RbLiBr2 (Immm)
functional: MACE-MPA-0 (machine-learned potential)
formation energy from the elements: -1.78 eV/atom